First-principles data

Q: What does SCAN give for Mg$_{6}$Rh$_{2}$Pt (P-3m1) ((0001) in-plane biaxial strain of -2%)?
A: The calculated band gap is 0.0 eV.

Q: What does r²SCAN give for Sc2VAsO8 (Amm2)?
A: The calculated band gap is 3.5 eV.

Q: What does r2SCAN-L give for Hf$_{3}$Pd$_{2}$Al$_{3}$ (P-62m) (under uniaxial strain of -3% in the [1-100] direction)?
A: The calculated band gap is 0.0 eV.

Q: What does CAM-B3LYP give for LuNi$_{2}$TaO$_{6}$ (R3)?
A: The calculated band gap is 7.9 eV.

Task: estimate the vdW-DF-C09 result for moganite (silica) ((010) in-plane biaxial strain of +1.6%).
Answer: calculated band gap 5.8 eV
In experiments on unstrained SiO2 (amorphous, fused silica), the band gap is 9.0 eV (298 K).

Task: estimate the LC-ωPBE result for Ta2Ga2O2BrCl7 (P1).
Answer: calculated band gap 7.4 eV

Task: estimate the PBEsol+DMFT result for BaPdS3 (P63/mmc).
Answer: calculated band gap 0.5 eV

Q: What does OFR2 give for Mg$_{3}$Pt$_{2}$Ga$_{4}$ (C2/m)?
A: The calculated band gap is 0.0 eV.